Simulation summary

1. polar Pca2₁ ZrO2 containing Ga on 6.25% of cation sites together with compensating O-site vacancies on 1.56% of O sites, biaxially strained (0%) (001) film, one Zr30Ga2O63 special quasi-random supercell, monodomain state, direction 1 the long axis and direction 3 the polar axis, with P measured from fluorite: r2SCAN meta-GGA (remark: not checked against measurements) stress-form piezoelectric constant (e33) -1.11 C/m2, stress-form piezoelectric constant (e31) -1.54 C/m2, stress-form piezoelectric constant (e32) -1.93 C/m2, stress-form piezoelectric constant (e15) -0.25 C/m2, stress-form piezoelectric constant (e24) 0.99 C/m2
2. wurtzite-structure AlN with 12.5% cation-site occupancy by germanium and 4.17% charge-compensating metal-site vacancies, zero stress, single Al40Ge6N48 SQS, monodomain state: HSE06 hybrid DFT (remark: not checked against measurements) stress-form piezoelectric constant (e33) 1.48 C/m2, stress-form piezoelectric constant (e31) -0.55 C/m2, stress-form piezoelectric constant (e15) -0.33 C/m2, clamped-film piezoelectric coefficient e31,f -0.97 C/m2
3. Y,Ce-codoped polar orthorhombic (Pca2_1) ZrO2 with Y on 12.5% and Ce on 6.25% of the cation sites and compensating vacancies on 3.12% of the O sites, zero stress, single Zr26Y4Ce2O62 SQS, single domain, axis 1 ∥ long axis, axis 3 ∥ P (fluorite reference): HSE06 hybrid DFT (remark: not checked against measurements; the polar phase is strongly distorted) stress-form piezoelectric constant (e33) -0.40 C/m2, stress-form piezoelectric constant (e31) -0.26 C/m2, stress-form piezoelectric constant (e32) -0.81 C/m2, stress-form piezoelectric constant (e15) 0.06 C/m2, stress-form piezoelectric constant (e24) 0.72 C/m2
4. polar Pca2₁ phase of ZrO2 with 6.25 cat.% La and 6.25 cat.% Ta, biaxially strained (+2%) (001) film, one Zr28La2Ta2O64 special quasi-random supercell, monodomain state, direction 1 the long axis and direction 3 the polar axis, with P measured from fluorite: r2SCAN meta-GGA (remark: not checked against measurements) stress-form piezoelectric constant (e33) -2.76 C/m2, stress-form piezoelectric constant (e31) -4.84 C/m2, stress-form piezoelectric constant (e32) -2.87 C/m2, stress-form piezoelectric constant (e15) -0.79 C/m2, stress-form piezoelectric constant (e24) 0.43 C/m2
5. polar orthorhombic (Pca21) ZrO2 with C on 3.12% of the cation sites, stress-free, one quasi-random Zr31CO64 cell, single domain, axis 1 the long one and 3 along the polarization as counted from fluorite: r2SCAN+rVV10 (remark: not checked against measurements) stress-form piezoelectric constant (e33) -1.27 C/m2, stress-form piezoelectric constant (e31) -1.44 C/m2, stress-form piezoelectric constant (e32) -1.63 C/m2, stress-form piezoelectric constant (e15) -0.22 C/m2, stress-form piezoelectric constant (e24) 0.61 C/m2
6. wurtzite AlN with Hf on 4.17% of the cation sites and C on 4.17% of the anion sites, stress-free, one quasi-random Al46Hf2C2N46 cell, single domain: DFT-LDA (remark: not checked against measurements) stress-form piezoelectric constant (e33) 2.12 C/m2, stress-form piezoelectric constant (e31) -0.74 C/m2, stress-form piezoelectric constant (e15) -0.32 C/m2, clamped-film piezoelectric coefficient e31,f -1.46 C/m2
7. wurtzite-type Al0.75Sc0.25N with gallium substituted on 50% of the cation sites, zero stress, single Ga24Sc12Al12N48 SQS, monodomain state: DFT (PBEsol) (remark: not checked against measurements) stress-form piezoelectric constant (e33) 1.68 C/m2, stress-form piezoelectric constant (e31) -0.58 C/m2, stress-form piezoelectric constant (e15) -0.28 C/m2, clamped-film piezoelectric coefficient e31,f -1.38 C/m2
8. wurtzite-type AlN with calcium substituted on 16.7% and hafnium on 16.7% of the cation sites, (0001) monodomain film, in-plane biaxial strain -1%, a single quasi-random Al32Ca8Hf8N48 configuration: r2SCAN+rVV10 (remark: not checked against measurements) stress-form piezoelectric constant (e33) 1.53 C/m2, stress-form piezoelectric constant (e31) -0.79 C/m2, stress-form piezoelectric constant (e15) -0.40 C/m2, clamped-film piezoelectric coefficient e31,f -1.55 C/m2
9. Al,Ti-codoped polar orthorhombic (Pca2_1) HfO2 with Al on 6.25% and Ti on 3.12% of the cation sites and compensating vacancies on 1.56% of the O sites, zero stress, single Hf29Al2TiO63 SQS, single domain, axis 1 ∥ long axis, axis 3 ∥ P (fluorite reference): DFT-LDA (remark: not checked against measurements) stress-form piezoelectric constant (e33) -1.52 C/m2, stress-form piezoelectric constant (e31) -1.30 C/m2, stress-form piezoelectric constant (e32) -1.67 C/m2, stress-form piezoelectric constant (e15) -0.15 C/m2, stress-form piezoelectric constant (e24) 0.96 C/m2
10. polar orthorhombic (Pca21) ZrO2 with Al on 6.25% of the cation sites and compensating vacancies on 1.56% of the O sites, (111) film at +2% biaxial strain, one quasi-random Zr30Al2O63 cell, single domain, axis 1 the long one and 3 along the polarization as counted from fluorite: r2SCAN+rVV10 (remark: not checked against measurements; the polar phase is strongly distorted; functionals disagree widely) stress-form piezoelectric constant (e33) -1.40 C/m2
11. polar orthorhombic (Pca21) HfO2 with Gd on 12.5% of the cation sites, Si on 6.25% of the cation sites and compensating vacancies on 3.12% of the O sites, stress-free, one quasi-random Hf26Gd4Si2O62 cell, single domain, axis 1 the long one and 3 along the polarization as counted from fluorite: r2SCAN meta-GGA (remark: not checked against measurements; the polar phase is strongly distorted; functionals disagree widely) stress-form piezoelectric constant (e33) -1.01 C/m2
12. wurtzite-type Al0.83Sc0.17N with yttrium substituted on 2.08% of the cation sites, zero stress, single Al39Sc8YN48 SQS, monodomain state: r2SCAN meta-GGA (remark: not checked against measurements) stress-form piezoelectric constant (e33) 1.88 C/m2, stress-form piezoelectric constant (e31) -0.65 C/m2, stress-form piezoelectric constant (e15) -0.30 C/m2, clamped-film piezoelectric coefficient e31,f -1.48 C/m2